Calculated properties

According to LDA on PBEsol geometries, amorphous solid Ti$_{54}$N$_{36}$O$_{10}$ (rapidly cooled from the liquid state) (remark: one sample is partly crystalline; a learned potential made the glass) has an electronic density of states at the Fermi energy of 0.52 states/(eV atom).
At the r²SCAN+rVV10//rev-vdW-DF2 level, the reaction SiH3CH3* → CH3* + SiH3* on Si-terminated TaSi2(10-12) precovered with 17.7 Ta per nm² (1.53 nm² cell) (remark: the same calculation in rev-vdW-DF2 missed its lab check on clean surfaces' barriers; the layer has a lower arrangement that the search missed; the barrier may be too high, as the path starts above the reactants' lowest state) shows an apparent activation energy relative to the gas-phase reactant of -2.43 eV.
According to r2SCAN, GeTe (No. 160) (polar rhombohedral, (10-11) plane sheared in the [-12-10] direction, all other stresses relaxed to zero) (remark: on a k-mesh that may miss the band edges) has a calculated band gap at 5.2% shear strain of 0.10 eV and a calculated band gap at 5.7% shear strain of 0.10 eV.
According to B2GP-PLYP-D3(BJ)//ωB97X-D3(BJ), the gas-phase dissociative electron attachment e⁻ + TeH(OtBu) → TeH + OtBu⁻ (remark: not checked against measurements) has a 0 K thermochemical threshold energy of 0.30 eV.
According to r²SCAN on r²SCAN+rVV10 geometries, a Zr atom (bonded to 4 Cl, and to O of the surface) of intact adsorbed ZrCl4 on α-quartz-type SiO$_2$(10-10) with a vicinal silanol density of 7.6 per nm² (θ = 0.76 nm⁻²) has a ground-state QTAIM charge of Zr of 2.40 e, a net Bader charge of the core-ionized zirconium atom, core-hole charge included of 2.34 e and an extra electrons in the adsorbate's Bader volumes with the core hole relative to the ground state (overestimate of charge transfer) of 0.13.
According to r2SCAN, Ca on Al's site next to Mg on Al's site in wurtzite AlN (P63mc) (in its lowest form at each charge) (remark: the spin is unsure; not checked against measurements) has a V$_{rel}$ (q = 0) of 16.7 Å3, a strain derivative of the formation energy in charge state 0 under tensile biaxial strain in the (001) plane of -393 meV/%, a minimum ∂E$_{form}$/∂ε over orientations, uniaxial tension along [100] with lateral relaxation, charge state 0 of -143 meV/% and a highest slope of formation energy vs. tensile strain among defect orientations, uniaxial stress along [100], charge 0 of -139 meV/%.
At the r2SCAN level, a palladium dopant on a lanthanum site in rhombohedral LaAlO$_3$ (No. 167) (remark: the spin is unsure) shows a number of unpaired electrons in the +1 charge state of 0.0, a number of unpaired electrons in the 0 charge state of 1, a number of unpaired electrons in the -1 charge state of 2, a number of unpaired electrons in the -2 charge state of 1, a number of unpaired electrons in the -3 charge state of 0.0 and a m$_{loc}$(Pd), q = 0, PAW-sphere projection of 0.60 μB.
At the PBEsol (partly with r²SCAN force constants) + T-matrix and Boltzmann transport level, a tantalum interstitial in zinc-blende GaAs (No. 216) (defect charge +2, spin moment 3 μ$_B$, concentration 1·10²⁰ cm⁻³, neglecting scattering by free electrons and holes) (remark: the same calculation in r2SCAN missed its lab check on dopants that give free carriers; the defect's scattering is probably a little low; leaves out scattering by the defect's spin or reorientation) shows a drop in κ$_{lat}$ at room temperature of 49 % and a defect contribution to the thermal resistivity at room temperature of 27 m K/kW.
According to RPBE//rev-vdW-DF2, SiH$_2$I$_2$* → SiHI$_2$* + H* on Co/Si-terminated CoSi(100) with 1.9 Cp/nm² preadsorbed (surface cell area 1.56 nm²) (remark: not checked against measurements; it may split as it lands) has a Δ$_r$E for separately adsorbed species of 0.03 eV.
At the r²SCAN on r²SCAN+rVV10 geometries level, a surface Zr atom (bonded to 8 O; 1.9 Å below the adsorbate-free surface's top heavy atom) beside intact adsorbed CF3COOH on hydroxylated m-ZrO$_2$(-111) slab with 4.5 bridge-bonded OH per nm² of surface (θ = 0.75 nm⁻²) (remark: at best metastable, as a reacted form is lower; a bond of the surface opens) shows a ground-state QTAIM charge of Zr of 2.67 e and a net Bader charge of the core-ionized zirconium atom, core-hole charge included of 2.71 e.
At the r²SCAN+rVV10 + transition-state theory with a kT/h prefactor level, dangling bond on a C atom bonded to three C, near the interface of SiO$_2$ on diamond(111) (0.7 Å into the diamond from interface 1, total charge 0, reaction: C• + HF → C-F + H) (remark: one path at one site in one model; not checked against measurements) shows a common logarithm of the forward rate coefficient in s⁻¹, with zero-point correction, at 125 °C of -21.4, a common logarithm of the forward rate coefficient in s⁻¹, with zero-point correction, at 400 °C of -7.2, a log10(k$_{reverse}$ [s⁻¹]) at 125 °C, incl. ZPE of 2.5 and a log10(k$_{reverse}$ [s⁻¹]) at 400 °C, incl. ZPE of 7.0.
At the r²SCAN+rVV10 level, the O interstitial near the amorphous HfO$_2$/monolayer MoS$_2$ interface (3.7 Å into the amorphous HfO2 from interface 2, bonded to 1 Hf + 1 O at charge +1, bonded to 3 Hf at charge -2, Fermi level at the VBM of monolayer MoS2, against O2 molecules) (remark: one site in one model; the defect moves or rebonds away from this site; not checked against measurements) shows a formation energy, charge state 0 of 0.48 eV.
At the binary-encounter-Bethe (BEB) theory on G0W0 levels//ωB97X-D3(BJ) level, gaseous Ga(O2CH) (name: (formato)gallium) (remark: this method missed its lab check) shows a maximum total ionisation cross section by electron impact of 8.44 Å².
According to PBE0-D3(BJ)//ωB97X-D3(BJ), the reactant complex (RC) for the ligand-exchange reaction SiH$_2$(CH$_3$)$_2$ + BH$_3$ → SiH$_3$CH$_3$ + BH$_2$CH$_3$ in the gas phase (singlet state) (remark: not checked against measurements) has a H − H(separated reactants) at 298 K of -78.0 kJ mol⁻¹.
According to harmonic transition-state theory on RPBE//rev-vdW-DF2, HI* → H* + I* on Al$_3$Sc(111) (Al/Sc-terminated) with 6.0 I/nm² preadsorbed (surface cell area 1.16 nm²) has a decadic logarithm of the forward rate coefficient in s⁻¹ at 200 °C of 6.4, a decadic logarithm of the forward rate coefficient in s⁻¹ at 300 °C of 7.5, a decadic logarithm of the forward rate coefficient in s⁻¹ at 400 °C of 8.3, a log10(k$_{rev}$/s⁻¹) at 300 °C, per site at unit coverages of 4.3 and a log10 of the unblocked reaction probability per gas-surface encounter at 300 °C (no blocking by the layer) of -7.7.
At the HSE06 level, a barium dopant on an indium site in InAlP$_2$ (No. 115) shows a nearest-neighbour Ba–P distance, charge state +1 of 2.90 Å, a Ba off-site displacement, q = +1 of 0.91 Å, a nearest-neighbour Ba–P distance, charge state 0 of 2.88 Å, a Ba off-site displacement, q = 0 of 0.67 Å, a nearest-neighbour Ba–P distance, charge state -1 of 2.90 Å and a Ba off-site displacement, q = -1 of 0.33 Å.
According to r²SCAN+rVV10 with PBEsol's Born charges and ε∞, KNbO$_3$ with the perovskite structure ((110) orientation, film under +2% biaxial strain, in Cm, with pseudocubic a ≤ b, single domain, 0 K, constant-strain (clamped)) (remark: this method missed its lab check; functionals disagree over twofold along one direction; functionals give different space groups; the cell is polar, so this may be a frozen ferroelectric's response; one mode may be slightly unstable) has a lowest principal value of the static dielectric constant κ of 17.7, a middle eigenvalue of the static dielectric tensor of 37.4 and a largest eigenvalue of the static dielectric tensor of 41.4.
At the HISS level, a tin dopant on a lanthanum site in A-type La$_2$O$_3$ (total magnetic moment 0 μB for q = +1 and 1 μB for q = 0, metastable configuration at q = 0) (remark: one charge is never the lowest (negative U); one vibration describes it poorly; from an extrapolated curve; such barriers missed their lab check, and real ones can be far lower) shows a classical activation energy for electron capture at charge +1, from the CC diagram of 0.07 eV and a Marcus barrier for conduction-band electron capture by the +1 charge state of 0.04 eV.
At the HSE06 level, an O vacancy with added H and F near the interface of SiO2 on the polar faces of 4H-SiC (depth 0.9 Å in a-SiO$_2$ from interface 1, on Si-face 4H-SiC (0001)) (remark: one site in one model; shallow levels aren't counted; its depth differs with its charge) shows a stable charge state in the p-type limit (E$_F$ at the top of the 4H-SiC valence band) of 2 e and a q(E$_F$ = E$_C$), 4H-SiC of 0.00 e.
According to HSE06 on r²SCAN geometries, an O atom (bonded to 3 Ga and 1 Zn at 1.87 to 2.28 Å) in amorphous In-Ga-Zn oxide (In:Ga:Zn = 1:2:1) (defect-free, quenched sample 7) (remark: such values missed their lab check; a learned potential made the glass) has an electric quadrupole coupling constant C_Q of the O-17 nucleus of 3.22 MHz.
At the r²SCAN-D4/SMD//B3LYP-D4 level, the wet-etch step cleaving the Ge-H bond of GeH(SiH$_3$)$_2$-H (SiGe cluster model) with F⁻ and NH$_4$⁺ in water (3 additional explicit water molecules, 1 M preassociated etchant, direct pathway without adduct formation) (remark: this method missed its lab check) shows a ΔG(separated reactants → reactant complex) at 25 °C of 32.0 kJ mol⁻¹, a Gibbs energy of the transition state relative to the separated reactants (Ge-F forms, Ge-N forms, Ge-H breaks and H transfer, 25 °C) of 132.5 kJ/mol and a ΔG(separated reactants → product complex) at 25 °C of 53.1 kJ mol⁻¹.
At the LAK + Landauer transport level, intergranular F in hcp Ru (Σ7 (0001) twist boundary) (Ru-site substitution, solute areal density 0.75 nm⁻²) (remark: the same calculation in r2SCAN missed its lab check on pure metals' clean boundaries; may not be converged) shows a change in specific resistance relative to the clean grain boundary of -0.006 fΩ m², a RA product of 0.628 fΩ m², a mean electron reflectance of 51.5 % and a ballistic Landauer conductance per unit area of 0.8209 ×10¹⁵ S/m².
According to rev-vdW-DF2, Si3H8 adsorbed on Si-terminated C54-TiSi2(111) precovered with 3.9 (Cp) per nm² (1.82 nm² cell) (remark: it may split as it lands; the layer has a lower arrangement that the search missed) has an adsorbate net charge from Bader charge analysis of 0.00 e, a work-function difference between the surface with and without the adsorbate of 0.07 eV and a highest adsorbate normal-mode frequency (harmonic approximation) of 2162 1/cm.
At the r2SCAN level, the complex formed by an oxygen self-interstitial and an yttrium dopant on an aluminum site in alpha-Al$_2$O$_3$ (No. 167) (charge-state-specific ground-state geometry) (remark: the supercell may bias an open shell's anisotropy; not checked against measurements) shows a minimum eigenvalue of the elastic dipole tensor P(q = +2), electron chemical potential at the VBM (positive for a defect that expands the host) of 31.2 eV, a middle principal elastic dipole moment at charge +2, Fermi level at VBM (sign convention: positive expands the crystal) of 36.9 eV and a largest principal value of the elastic dipole tensor in charge state +2 with the Fermi level at the VBM (positive for lattice expansion) of 49.0 eV.
According to HSE06 on r²SCAN geometries, an O atom (bonded to 4 In; 2.68 Å from the defect) at an O vacancy (charge 0; the missing O was bonded to 4 In; nearest metals In at 2.0 Å, In at 2.1 Å, In at 2.5 Å, In at 2.7 Å and Ga at 3.4 Å) in amorphous indium gallium zinc oxide with an atomic ratio of In:Ga:Zn = 4:1:1 (remark: such values missed their lab check; a learned potential made the glass) has an electric quadrupole coupling constant C_Q of the O-17 nucleus of -3.35 MHz.
At the r²SCAN+rVV10 level, the band of the Hf-O stretch of OH bonded to Hf (mixed with the torsion of OH bonded to Hf; one mode per cell) at the reacting site before the step OH* + MeSO3H → O3SMe* + H2O on hydroxylated monoclinic HfO$_2$(-111) slab carrying 2.3 bridging and 2.3 terminal OH groups per square nanometer (cell area 1.3 nm²) shows an average length of the stretching bonds of 2.037 Å, a k$_∥$ (Cartesian, interatomic, along the bond) of 12.6 eV/Å² and a band composition (share of the assigned motion) of 75 %.
According to r2SCAN, Ta impurity at the Σ7 (321)[-111] symmetric tilt grain boundary of face-centered cubic Rh (one impurity atom per 0.81 nm²) (remark: not checked against measurements; the host has moments that may be an artifact) has a surface segregation energy from a substitutional site in bulk Rh, solute at its most stable site on either fracture surface (negative if bound) of -0.32 eV.
At the LAK with a full core hole on r²SCAN geometries level, an O atom (neighbours Zn at 1.95 Å (which has 4 O), Zn at 1.96 Å (4 O), Zn at 1.98 Å (4 O), Zn at 2.04 Å (4 O)) in amorphous In-Zn oxide (In:Zn = 1:5) (defect-free, quenched sample 1, 1 eV broadening, energy scale calibrated to ZnO's measured peak) (remark: such values missed their lab check; a learned potential made the glass) shows a leading-edge position of the O K-edge XAS at σ$_{abs}$ = 0.25 Mb of 531.92 eV, a center of gravity of the O K-edge absorption from 528 to 548 eV of 538.37 eV, an oxygen K-edge absorption peak energy (1st of 2 peaks) of 535.0 eV and an energy of the 2nd of 2 peaks in the O K-edge XANES of 544.6 eV.
According to r²SCAN+rVV10, a shorted FeCAP made of (001)-oriented Pca21 Hf$_{0.5}$Zr$_{0.5}$O$_2$ and Mo(110) electrodes (8 cation planes thick, ordered alloy, bcc Mo strained to fit the film, abrupt single-domain model, polarization counted from cubic fluorite, with 1 O added for each outermost cation at its top interface) (remark: not checked against measurements) has a polarisation-induced change in mean electron barrier Δφ$_n$ (both interfaces, up state minus down state) of -0.13 eV.
At the r2SCAN level, an O vacancy holding one H (charge +1) in amorphous indium gallium zinc oxide with an atomic ratio of In:Ga:Zn = 3:1:2 (remark: not checked against measurements; a learned potential made the glass; without the cell's charged background, about 0.2 eV higher per unit of positive charge; with the core hole its sign may differ; some sites aren't minima in HSE06; some sites include a lasting rearrangement of the glass) shows an initial-state O 1s core-electron binding energy shift (ΔCEBE) from the same atoms in the defect-free host, averaged over O within 4 Å of the defect, mean of 21 sites sampled of 0.08 eV, an initial-state chemical shift of the O 1s binding energy (average for neighbouring O atoms up to 4 Å from the defect, relative to their own defect-free values, lower end of the range over 21 sites) of -0.20 eV and an initial-state chemical shift of the O 1s binding energy (average for neighbouring O atoms up to 4 Å from the defect, relative to their own defect-free values, upper end of the range over 21 sites) of 0.23 eV.
At the r²SCAN+rVV10//rev-vdW-DF2 level, *AlCl3 → *AlCl2 + *Cl on NiAl(100) (Al-terminated) (remark: this method puts whole depositions too far uphill) shows a Δ$_r$E for separately adsorbed species of 0.01 eV.
According to PBEsol ΔSCF on r²SCAN geometries, Cd on In's site next to a vacancy of P in zinc-blende InP (F-43m) (charge 0, atom: P with 1 Cd at 2.49 Å and 3 In at 2.54 to 2.55 Å, 2.5 Å from the defect) (remark: such values missed their lab check, which had only other elements; one k-point can split like atoms by about 0.3 eV) has a P 2p core-level shift relative to the perfect crystal of -0.19 eV.